First-principles data

CsKMgSnS$_{4}$ (No. 23); r²SCAN; m$_{h}$* (harmonic average over directions) 0.883 m₀; arithmetic mean of the Voigt and Reuss shear moduli 13.62 GPa; Hill-averaged Young's modulus 34.62 GPa; excess enthalpy over a mechanical mixture of I-42m Cs$_{2}$MgSnS$_{4}$ and I-42m K$_{2}$MgSnS$_{4}$ 11.69 meV per atom; ν (Hill average) 0.271; longitudinal acoustic velocity (polycrystalline average) 3.629 km/s
ScRuIn (No. 107); r2SCAN+D3(BJ) (remark: doubtful: the gap is so narrow that the bands may be inverted); m$_{h}$* (harmonic average over directions) 0.378 m₀
Hf$_{5}$S$_{6}$Se$_{4}$ (No. 12), 2D sheet, N = 2 layers; rVV10; m$_{h}$* (harmonic average over directions) 0.223 m₀
MgCd$_{3}$Te$_{2}$Se$_{2}$ (No. 35); PBEsol+D3(BJ); m$_{h}$* (harmonic average over directions) 0.236 m₀; arithmetic mean of the Voigt and Reuss shear moduli 13.73 GPa; Hill-averaged Young's modulus 37.70 GPa; highest Γ-point phonon frequency of the simulation cell 299.8 cm-1; ν (Hill average) 0.373; longitudinal acoustic velocity (polycrystalline average) 3.573 km/s
Ba$_{3}$In$_{2}$As$_{2}$P$_{2}$ (No. 8); r²SCAN; m$_{h}$* (harmonic average over directions) 0.413 m₀; excess enthalpy over a mechanical mixture of C2/m Ba$_{3}$In$_{2}$As$_{4}$ and C2/m Ba$_{3}$In$_{2}$P$_{4}$ 2.495 meV per atom
In$_{2}$TeSe (No. 8), 2D sheet, N = 4 layers; r2SCAN+D4; m$_{h}$* (harmonic average over directions) 0.720 m₀
GeGa$_{2}$Te$_{4}$ (No. 82); HSE; m$_{h}$* (harmonic average over directions) 0.408 m₀
SrCa$_{4}$MgO$_{6}$ (No. 12); r²SCAN; m$_{h}$* (harmonic average over directions) 0.899 m₀; excess enthalpy over a mechanical mixture of C2/m SrCa$_{5}$O$_{6}$ and C2/m SrMg$_{5}$O$_{6}$ 39.74 meV per atom
SrSb2O6 (C2/m); vdW-DF2 (remark: doubtful); m$_{h}$* (harmonic average over directions) 3.550 m₀
Mg$_{2}$ZnHgSSe$_{3}$ (No. 6); r²SCAN; m$_{h}$* (harmonic average over directions) 0.347 m₀
HfSn$_{2}$GeO$_{8}$ (No. 65); GGA-PBEsol; m$_{h}$* (harmonic average over directions) 1.671 m₀; arithmetic mean of the Voigt and Reuss shear moduli 99.93 GPa; Hill-averaged Young's modulus 257.9 GPa; ν (Hill average) 0.290; longitudinal acoustic velocity (polycrystalline average) 6.771 km/s
In$_{5}$Ga$_{3}$S$_{8}$ (No. 8); rev-vdW-DF2; m$_{h}$* (harmonic average over directions) 0.273 m₀; excess enthalpy over a mechanical mixture of P63/mmc GaS and P63/mmc InS 17.15 meV per atom
Rb$_{3}$Tl$_{3}$Cl$_{2}$Br$_{4}$ (No. 8); LDA (remark: doubtful); m$_{h}$* (harmonic average over directions) 1.957 m₀
CaZrAsPO$_{8}$ (No. 8); BEEF-vdW (remark: doubtful); m$_{h}$* (harmonic average over directions) 3.359 m₀
GeSb$_{2}$Se$_{4}$ (No. 160); r2SCAN+rVV10 (remark: doubtful: the gap is so narrow that the bands may be inverted); m$_{h}$* (harmonic average over directions) 0.188 m₀
Ag$_{2}$HgGeSOTe$_{2}$ (No. 1); HSE12; m$_{h}$* (harmonic average over directions) 0.207 m₀